Simulation summary

Sn2ScLa9 in P4/mmm, tetragonal, In_Sn, 1 of 4 replaced / PBEsol / substitution energy 0.7 eV
RuAsO4 in I41md, H substituting for O (next to 2 As and 1 Ru), 1 in 16 / OFR2 (remark: doubtful: it includes the strain energy of another functional's geometry) / substitution energy 2.6 eV
hexagonal tungsten disilicide in P6222, hexagonal, Bi_Si, 1 of 18 replaced / TM (remark: doubtful: it includes the strain energy of another functional's geometry) / substitution energy 5.1 eV
Pd2BaP in I41/amd, tetragonal, Au_Pd, 1 of 16 replaced / PBEsol / substitution energy 0.1 eV
CuCo9WTa in R3m, rhombohedral, Zr_Ta, 1 of 4 replaced / SevenNet-l3i5 (machine-learned potential) / substitution energy 0.3 eV
Ni4CaB in P6/mmm, hexagonal, Ga_B, 1 of 6 replaced / LDA (remark: doubtful: it includes the strain energy of another functional's geometry) / substitution energy 1.5 eV
β-silicon carbide, Cu_Si, 1 of 27 replaced / r²SCAN / substitution energy 5.2 eV
Al4PAs3 in P3m1, trigonal, S_As (site 2 of 3), 1 of 12 replaced / PBEsol / substitution energy 0.1 eV
In3AgTi12 in P4/mmm, tetragonal, Pb_In (site 2 of 2), 1 of 6 replaced / r²SCAN+SOC (remark: doubtful: it includes the strain energy of another functional's geometry) / substitution energy 0.3 eV
1T-HfTe2 in P-3m1, Pt substituting for Hf, 1 in 9 / PET-OMAD-S (machine-learned potential) (remark: doubtful: it includes the strain energy of another functional's geometry) / substitution energy 2.3 eV
Al2BP2As in P3m1, trigonal, Sn_Al (site 4 of 4), 1 of 16 replaced / HSE06 (remark: doubtful) / substitution energy 2.5 eV
cubic barium disilicide, S_Si, 1 of 32 replaced / PBEsol / substitution energy -0.6 eV
CrNaSe2 in R3m, rhombohedral, S_Se (site 2 of 2), 1 of 14 replaced / r²SCAN+rVV10 (remark: doubtful: it includes the strain energy of another functional's geometry) / substitution energy -0.4 eV
CuAu-ordered CuInS2 in P-4m2, W substituting for In, 1 in 8 / HSE06 (remark: doubtful: it includes the strain energy of another functional's geometry) / substitution energy 2.8 eV
In7NP6 in Cm, monoclinic, Sn_P (site 3 of 3), 1 of 12 replaced / MS-PBEl (remark: doubtful: it includes the strain energy of another functional's geometry) / substitution energy 1.6 eV
Pd2AgSn in P4/mmm, Pt substituting for Pd (next to 8 Pd and 4 Sn), 1 in 16 / MACE-MPA-0 (machine-learned potential) / substitution energy 0.1 eV